Simulation summary

At the ωB97M-V//r2SCAN+rVV10 with a CCSD(T) cluster correction level, the etch step (*O)SiF3 + HCl(g) → *OH + SiClF3(g) (HCl breaking the last Si-O back bond; once the site has reacted with 2 HF) on SiO2(101) (α-cristobalite) with a surface hydroxyl density of 4.9 nm⁻² in the form of single silanols (1.63 nm^2 surface supercell) (remark: r2SCAN+rVV10 missed its lab check on barriers) shows an activation barrier (from the adsorbed state) of 1.54 eV, a transition-state energy (relative to the separated reactants) of 1.11 eV and a reverse barrier (from the adsorbed products) of 0.87 eV.
According to DFT-HSE06, interstitial O near the a-Al2O3/a-InGa3Zn2O8 interface (depth of 2.9 Å in amorphous Al2O3 from interface 2, 4 Al neighbor(s) in charge state +2, 3 Al neighbor(s) in charge state -2) (remark: one site in one model; a metastable level; the glass itself may hold the carrier; this method missed its lab check; includes rebonding) has a vertical level above valence band of amorphous InGa3Zn2O8 (charge -1 to -2) of 3.70 eV, a relaxation energy after the vertical transition (charge -1 to -2) of 1.84 eV, a vertical level above valence band of amorphous InGa3Zn2O8 (charge -2 to -1) of 0.50 eV, a relaxation energy after the vertical transition (charge -2 to -1) of 1.36 eV and a mass-weighted displacement ΔQ between the charge states (-1/-2) of 7.0 amu^½ Å.
According to HSE06 ΔSCF, a Hf atom (bonded to 5 O at 1.95 to 2.10 Å; 6.1 Å into the amorphous HfO2 from the interface) in a stack of simulation model 2 of a non-crystalline HfO2 layer over non-crystalline SiO2 (remark: atoms' shifts narrowly missed their lab check; one small model of the interface; the frozen core made Hf's shifts 21% too large in test molecules) has a core-level Hf 4f binding-energy shift (relative to the mean line inside the amorphous HfO2) of -0.45 eV.
At the vdW-DF2 level, imidazole adsorbed on Mo(110), with half a layer of O in threefold hollows (2×1) (associative (non-dissociative) adsorption at 0.89 nm⁻²) (remark: at best metastable, as a reacted form is lower in r2SCAN+rVV10) shows a shortest bond from adsorbate N to surface Mo of 2.43 Å.
At the LAK level, Li2PdGa [F-43m] (r2SCAN structure) shows a product ρλ of resistivity and mean free path (constant mean free path) of 8.18 ×10⁻¹⁶ Ω m².
At the r2SCAN ΔSCF on r2SCAN+rVV10 geometries level, a surface Ni atom (bonded to 4 Si, and to Br of the adsorbate; 0.2 Å above the adsorbate-free surface's top heavy atom) beside intact adsorbed SiBr4 on bare Pnma-NiSi(010) (shortest cell edge along b) (0.89 nm⁻² coverage) (remark: its lab check passed, but had no case like this; the thin slab distorts; the surface is metastable, as it has a lower form; at best metastable, as a reacted form is lower) shows a core-level Ni 2p3/2 binding-energy shift (relative to the substrate's own line) of -0.84 eV, an initial-state part of the Ni 2p3/2 shift (relative to the substrate's own line) of -0.85 eV and a final-state (screening) part of the Ni 2p3/2 shift (relative to the substrate's own line) of 0.01 eV.
According to DFT-HSE06, a Li_Mg center in magnesium oxide (most stable geometry for each charge state) (remark: not checked against measurements) has a relaxation volume (charge -1, Fermi level at the valence band top) of 0.3 Å³, a relaxation volume (charge -1, Fermi level at the conduction band bottom) of -10.0 Å³, a slope of the formation energy with tensile biaxial strain in the (001) plane (charge -1, Fermi level at the valence band top) of -4 meV/% and a slope of the formation energy with tensile strain under uniaxial stress along [110] (charge -1, Fermi level at the valence band top) of -2 meV/%.
At the rev-vdW-DF2 level, Ru(CH3CH)Cp(CO)2 adsorbed on Ru(10-15) (remark: this method missed its lab check; some starts fell apart, so it may be short-lived) shows a formation energy (against Ru(s), CH4(g), H2O(g) and H2(g)) of 7.70 eV.
According to transition-state theory on RPBE//r2SCAN+rVV10, the reaction GaCH3(g) + H* → GaH(CH3)* (insertion in a surface bond) at a surface Si atom on H-covered Si(001)-2×1 (2.36 nm² cell) (remark: not checked against measurements) has a log10 of the rate of crossing the barrier in s⁻¹ (from the gas at 1 Torr, per free site, 400 °C) of -4.1, a log10 of the rate of crossing the barrier in s⁻¹ (from the gas at 1 Torr, per free site, 600 °C) of -2.6, a log10 of the rate of crossing the barrier in s⁻¹ (from the gas at 1 Torr, per free site, 800 °C) of -1.6 and a log10 of the rate of crossing the barrier in s⁻¹ (from the gas at 1 Torr, per free site, 1000 °C) of -0.9.
At the rev-vdW-DF2 level, a bilayer of α-In2Se3 (fourfold side down) in AbBcA BcCaB stacking (stacking order: bottom → top, anions: uppercase) (remark: not checked against measurements; rough, as the gap is nearly or fully closed; a layer's own planes slip at some shifts, so it may keep its form only by symmetry; sensitive to the choice of valence shells) shows an interlayer spacing between the facing atomic planes of 2.913 Å.
At the scalar-relativistic r2SCAN level, an isolated neutral Cr–Sb atom pair (spin-polarized (unrestricted), lowest state found) (remark: spin-contaminated, so the true ground state's may differ) shows a net number of unpaired spins (0.3 Å apart) of 1, a net number of unpaired spins (1 Å apart) of 1, a net number of unpaired spins (1.1 Å apart) of 1, a net number of unpaired spins (1.6 Å apart) of 3, a net number of unpaired spins (1.8 Å apart) of 3 and a net number of unpaired spins (2 Å apart) of 3.
According to r2SCAN on r2SCAN+rVV10 geometries, a t-Hf0.5Zr0.5O2 (001) slab in vacuum (P42/nmc, 6 cation layers) (indexed with a = 3.6 Å, b = 3.6 Å, c = 5.2 Å, alternating Hf/Zr layers, coverage of 2 HF per 26 Å² surface cell on each side) (remark: not checked against measurements; it may have no barrier to the lower form; sensitive to the arrangement of H; only metastable) has a magnitude of the difference between its faces' vacuum levels of 0.00 eV.
At the r2SCAN+rVV10 level, the reaction PH2* → PH* + H* (decomposition of an adsorbed fragment; the group's H moves to a surface Ge atom that is two bonds from its site, and its P atom bonds to a surface Ge atom that is two bonds from its site) at the two atoms of one dimer (Ge-PH2 and Ge-H) on otherwise unpassivated Si(001)-(2×1) with Ge in the topmost layer (periodic surface cell, 2.36 nm²) shows a zero-point correction to the activation barrier of -0.11 eV.
According to transition-state theory on rev-vdW-DF2//r2SCAN+rVV10, the reaction Ru(EtCp)2 → C14H17Ru* + H* (by C-H scission; Ru(EtCp)2 = bis(ethylcyclopentadienyl)ruthenium) at a full inhibitor layer of acetylacetone (enol) (bound by Hacac → C5H7O2* + ½ H2; 2.7 per nm²) on clean Co(0001) surface (supercell area 1.47 nm², p_gas = 10 Pa) (remark: not checked against measurements; assumes that the H is carried off; the inhibitors move aside, over an unknown barrier; with estimated vibrations) has a log10 of the net rate per site in s⁻¹, ignoring competing reactions (150 °C) of -24.1, a log10 of the net rate per site in s⁻¹, ignoring competing reactions (250 °C) of -19.8 and a log10 of the net rate per site in s⁻¹, ignoring competing reactions (350 °C) of -16.8.
According to B3LYP-D4/C-PCM, the aqueous cleavage of the Si-Si bond of SiH2(OH)-SiH3 (a cluster model of silicon) by HF2⁻ (3 further explicit waters, etchant at 1 mol/L, associative path) (remark: this method missed its lab check) has a Gibbs energy rise at 25 °C (between the two points that set ωB97M-V's barrier) of 83.8 kJ/mol.
According to optB88-vdW//rev-vdW-DF2, cleavage of hydrogen from surface-bound CH3CH, with CH2CH and H both staying adsorbed, on TaSi2(10-12) terminated by silicon (remark: not checked against measurements) has a reaction energy (each species adsorbed separately) of 0.12 eV.